- CH3O* → CH3* + O* on the Al-terminated NiAl(100) surface: r²SCAN+rVV10//rev-vdW-DF2 (remark: not checked against measurements) Δ_rE for separately adsorbed species -1.27 eV
- GaN (P63mc), cleavage through a sheet of In on Ga sites in the (10-10) plane, wurtzite structure, 1.51 In per nm² or 1 per 4 primitive cells of the plane, neutral cell, cut between atomic planes 1.84 Å apart, with Ga and N outermost on both sides: DFT-r2SCAN unrelaxed cleavage energy at full separation 4.655 J/m2
- bare Rh(111) surface, C atom (in CH3S; bonded to 3 H and S) of reacted MeSH (split into CH3S (on Rh) and H (on Rh)), coverage 1.01 per nm²: r²SCAN on r²SCAN+rVV10 geometries (remark: other products may be lower) ground-state Bader charge of C -0.13 e, C Bader charge (core-hole state, incl. hole charge) -1.10 e, number of electrons gained by the adsorbate on core-hole formation from Bader analysis, which overestimates the charge transfer 0.70
- monoclinic HfO2, Zr on the Hf site next to an O vacancy, charge +1, spin 1/2, on the O site with 3 Hf at a mean 2.08 Å, about C1 symmetry, nucleus: Hf with 6 O at 2.03 to 2.22 Å, 3.43 Å from the atom with the most spin: DD-PBE0 on HSE06 geometries (remark: the isotropic part lacks core polarization) ¹⁷⁷Hf Fermi contact hyperfine interaction 55.1 MHz, ¹⁷⁷Hf dipolar HFC A_dip (A∥ = A_iso + 2A_dip) 8.94 MHz
- Ni substituting for Ru at the coincidence interface of RuAl(110) with Ti-terminated TiN(111), substituting on the most compressed Ru site, one solute atom per 1.64 nm², matched at 13:21 surface cells, rotated by 11.3°, TiN strained by 1.7% and -1.2%: DFT-r2SCAN (remark: not checked against measurements; an idealized interface, with no sites tried inside the TiN) solute binding energy relative to a substitutional site in bulk RuAl, negative if bound -0.02 eV
- hydroxylated (010) surface of β-Ga2O3 with terminal and bridging OH densities of 5.8 and 5.8 nm⁻², respectively, reaction O-GaMe2* + OH → O-GaMe(OH)* + Me (ligand's substitution by a radical; following O-H* + GaMe3 → O-GaMe2* + CH4; the grafted Ga is bonded to one O and one OH of the surface), 1.37 nm² cell: ωB97M-V//r²SCAN+rVV10 (remark: not checked against measurements) net reaction energy including product desorption, from separated reactants to separated products -1.51 eV, reaction energy at the most stable site found, from separated reactants to separated products -2.09 eV, reaction energy excluding product desorption (separated reactants to adsorbed products) -1.67 eV, E_des of the gaseous product 0.16 eV
- monoclinic ZrO2 (P2_1/c, no. 14), Cl on the O site next to Ga on the Zr site, charge -1, spin 1/2, on the O site with 3 Zr at a mean 2.09 Å, about C1 symmetry, nucleus: Zr with 7 O at 2.05 to 2.30 Å, 3.29 Å from the atom with the most spin: PBEsol on HSE06 geometries (remark: this charge is never the stable one) ∫(ρ↑ − ρ↓) dV over the atom's Voronoi cell 0.048 electrons
- the reaction CHC(C)O* → CCO* + CH* on Ir(100): harmonic transition-state theory on RPBE//rev-vdW-DF2 log10 of the forward rate constant in s⁻¹ at 200 °C 5.8, log10 of the forward rate constant in s⁻¹ at 300 °C 7.2, log10 of the forward rate constant in s⁻¹ at 400 °C 8.2, common logarithm of the rate constant of the back reaction in s⁻¹ per site, at 300 °C and unit coverages -3.1
- a Si dangling bond (backed by three C) near the interface of SiO2 on the polar faces of 4H-SiC, 0.8 Å into the 4H-SiC from interface 1, the Si face, (0001), of 4H-SiC against SiO2, total charge 0, reaction: Si-H + H′2 → Si-H′ + HH′: RPBE + transition-state theory with a kT/h prefactor (remark: one path at one site in one model; an end point may not be fully relaxed; the products have a lower arrangement; the same calculation in HSE06 missed its lab check) log10 of the backward rate constant in s⁻¹, including ZPE correction, at 125 °C -18.3, log10 of the backward rate constant in s⁻¹, including ZPE correction, at 400 °C -5.3
- A-La2O3, Hf on the La site next to Si on the La site, in its lowest form at each charge: DFT-r2SCAN (remark: not checked against measurements) charge-state +2 relaxation volume, Fermi level pinned to the valence band edge -7.8 Å3, relaxation volume in charge state +2 with the Fermi level at the conduction band minimum -7.2 Å3, ∂E^f/∂ε_biax, (001) plane, tensile ε > 0, q = +2, E_F = VBM 459 meV/%, dE_f/dε for uniaxial stress ∥ [100] (ε > 0 in tension, q = +2, E_F = E_VBM, min. over orientations) 79 meV/%, max. dE_f/dε over orientations (uniaxial stress ∥ [100], tensile ε > 0, q = +2, E_F = E_VBM) 93 meV/%
- SiH2Cl2 on unpassivated TiC(100), coverage 0.82 per nm², reacted: split into SiH2Cl (on C and Ti) and Cl (on Ti), 1 Si-Cl bond opened: rev-vdW-DF2 (remark: the same calculation in r2SCAN+rVV10 missed its lab check; other products may be lower) reaction energy for chemisorption from the gas, with reaction at the surface (negative = exothermic) -1.34 eV
- TiN(111) with a mixed O/OH termination (O:OH = 2:1) filling all sites of the next N layer, surface O atom (bonded to 3 Ti; 0.1 Å below the adsorbate-free surface's top heavy atom) beside reacted CF2 (turned into CHF2 (with H from the slab, on O)), coverage 1.08 per nm²: RPBE ΔSCF on r²SCAN+rVV10 geometries (remark: its lab check passed, but had no case like this; an idealized termination; other products may be lower) O 1s binding energy (referenced to the Fermi level, calibrated to one measured line) 530.03 eV